Computed values

Within r2SCAN, Be$_{2}$SiON$_{2}$ (space group Pmc2$_{1}$) is found to have a heat of formation of -1.90 eV atom⁻¹.
Within r2SCAN, Zn$_{3}$WO$_{6}$ (space group R$\bar{3}$) is found to have a heat of formation of -1.84 eV atom⁻¹.
ZnGa$_{2}$SiS$_{6}$ (space group C2) was studied in r2SCAN+rVV10, where its heat of formation equals -0.84 eV atom⁻¹.
Within PBEsol, Fe$_{3}$CuAl$_{4}$ (space group I4/mmm) is found to have a heat of formation of -0.33 eV atom⁻¹.
Within r2SCAN+rVV10, VSb (space group Cmcm) is found to have a heat of formation of -0.28 eV atom⁻¹.
Zr$_{9}$C$_{8}$Sb$_{2}$ (space group R$\bar{3}$m) was studied in r2SCAN, where its heat of formation equals -0.93 eV atom⁻¹.
TiTeF$_{8}$ (space group I$\bar{4}$) was studied in r2SCAN+rVV10, where its heat of formation equals -2.95 eV atom⁻¹.
Within HSE06, ZnWO$_{3}$ (space group Fddd) is found to have a heat of formation of -1.69 eV atom⁻¹.
AsF₅MnYb₃ (space group P6₃mc) was studied in r2SCAN+U, where its heat of formation equals -3.17 eV atom⁻¹.
Within r2SCAN, TbTiVN$_{4}$ (space group Pna2$_{1}$) is found to have a heat of formation of -1.54 eV atom⁻¹.
Pd$_{5}$Si$_{2}$F$_{2}$ (space group P1) was studied in r2SCAN, where its heat of formation equals -1.25 eV atom⁻¹.
Ba$_{3}$Zn$_{3}$Bi$_{4}$ (space group P6$_{3}$mc) was studied in r2SCAN, where its heat of formation equals -0.61 eV atom⁻¹.
Within r2SCAN, Nb$_{3}$Fe$_{8}$Zn (space group P3m1) is found to have a heat of formation of 0.01 eV atom⁻¹.
Sc$_{3}$Ga$_{2}$ (space group I4/mmm) was studied in r2SCAN, where its heat of formation equals -0.53 eV atom⁻¹.
Within r2SCAN, Ti$_{4}$O$_{5}$N (space group I2$_{1}$2$_{1}$2$_{1}$) is found to have a heat of formation of -2.88 eV atom⁻¹.
FeCN3H6S2 (space group C2/c) was studied in HSE06+D3, where its heat of formation equals -0.40 eV atom⁻¹.
NiSb2Te5 (space group R-3m) was studied in r2SCAN+rVV10, where its heat of formation equals -0.11 eV atom⁻¹.
Within r2SCAN, ScFeGa$_{3}$ (space group Pm$\bar{3}$m) is found to have a heat of formation of -0.40 eV atom⁻¹.
TlBiO$_{4}$ (space group Fdd2) was studied in r2SCAN, where its heat of formation equals -0.81 eV atom⁻¹.
BiGeS$_{4}$ (space group I$\bar{4}$2m) was studied in r2SCAN+rVV10, where its heat of formation equals -0.14 eV atom⁻¹.
Within r2SCAN, ordered Hg$_{0.5}$Zn$_{0.5}$F$_{2}$ (space group P2/c) is found to have a heat of formation of -2.08 eV atom⁻¹.
Within r2SCAN, MnCu$_{4}$Ga (space group P$\bar{3}$m1) is found to have a heat of formation of 0.04 eV atom⁻¹.
Within r2SCAN+rVV10, Zr$_{2}$SnO$_{6}$ (space group P$\bar{1}$) is found to have a heat of formation of -3.13 eV atom⁻¹.
Within r2SCAN, YIrB (space group Pbca) is found to have a heat of formation of -0.83 eV atom⁻¹.
GeP$_{2}$ (space group Pnma) was studied in r2SCAN, where its heat of formation equals -0.02 eV atom⁻¹.
Li$_{6}$MnV$_{2}$O$_{6}$ (space group P$\bar{3}$m1) was studied in r2SCAN+U, where its heat of formation equals -2.04 eV atom⁻¹.
Within r2SCAN+rVV10, Au$_{2}$O$_{3}$Se$_{3}$S (space group P1) is found to have a heat of formation of -0.55 eV atom⁻¹.
calcite-type SrCO$_{3}$ (space group R$\bar{3}$c) was studied in r2SCAN, where its heat of formation equals -2.41 eV atom⁻¹. Experiment gives SrCO3 (strontianite, Pnma) a formation enthalpy of -1218 kJ/mol (298 K).
Bi₅Sn₃Tb (space group Pm) was studied in r2SCAN+rVV10, where its heat of formation equals -0.14 eV atom⁻¹.
ScNi$_{2}$Al$_{2}$Si (space group P6/mmm) was studied in r2SCAN, where its heat of formation equals -0.66 eV atom⁻¹.
Within r2SCAN+rVV10, RuIrTeO6 (space group P21) is found to have a heat of formation of -1.08 eV atom⁻¹.
AgCrS$_{2}$ (space group P6$_{3}$mc) was studied in r2SCAN, where its heat of formation equals -0.72 eV atom⁻¹.